DFT results

Compound; Symmetry; System; Functional; Remark; Result
Ag3Au3InSn; P3m1; 2 + 2 superlattice; PET-OMAD-S (machine-learned potential); -; average volume per atom 18.1 Å³ per atom
CdF2; -; sheet, two layers, turned 180°, F over Cd; hybrid DFT (HSE06); doubtful; ionisation energy 9.97 eV
SnS₂ (tin disulfide); -; ultrathin sheet, 2L, θ = 0°, S aligned over a deeper S atom; revPBE+D3; -; bilayer binding energy 0.343 J/m2
BN (boron nitride); -; ultrathin sheet; hybrid DFT (HSE06); doubtful: the step to a band edge, which was taken from another method's bands, may not hold here; ionisation energy 6.59 eV
Ga₃AlN₂SbP; Pm, No. 6; SL with (m, n) = (2, 2); DFT (r2SCAN); -; DOS within ~0.4 eV of E_F 0.135 states/eV per atom
WRu₂Co; P6̄m2, No. 187; -; MACE-MPA-0 (machine-learned potential); -; "G_VRH 108.1 GPa; aggregate Young's modulus Y (VRH) 289.4 GPa; C11 433.4 GPa; C12 206.7 GPa; C13 227.1 GPa; C33 525.1 GPa"
MnNiSTe; P3m1, No. 156; -; DFT (PBE); doubtful; "DOS within ~0.4 eV of E_F 0.537 states/eV per atom; DOS spin polarization near E_F 27.88 %; largest atomic spin magnetic moment 3.683 μ_B"
WS₂ (tungsten disulfide); -; ultrathin sheet; r²SCAN+rVV10+SOC; -; calculated electronic band gap 1.79 eV
TiCuNiAl; P4mm; -; DFT (LDA); doubtful: it includes the strain energy of another functional's geometry; enthalpy of formation -0.36 eV per atom
Hf2SSeTe2; P3m1; -; DFT (PBE); -; DOS within ~0.4 eV of E_F 0.216 states/eV per atom
VTe₂ (vanadium ditelluride); -; ultrathin sheet, 2L, parallel, top-layer Te over bottom-layer V; LDA (VWN); -; magnetic moment 0.04 μB per atom
HfTiSe₂TeS; P3m1, No. 156; SL with (m, n) = (2, 2); DFT (LDA); -; average volume per atom 22.3 Å³ per atom
CoBr2; -; sheet, two layers, turned 180°, Br over a deeper Br; rev-vdW-DF2; -; "lattice parameter along the a axis 3.681 angstrom; average nearest-neighbor distance 2.567 angstrom; thickness between the outermost atoms 8.978 angstrom; spacing d between monolayer centers in the bilayer 6.099 angstrom"
BiSbS₃; -; ultrathin sheet, bilayer, one layer rotated by 180°, S directly above S; HSEsol; doubtful; E_vac − E_CBM 5.32 eV
PbSnSeS; P4/mmm, No. 123; -; DFT (PBEsol); -; enthalpy of formation -0.49 eV per atom
WMoSe2S2; P3m1; 4 + 4 superlattice; rVV10; -; bulk modulus K 55 GPa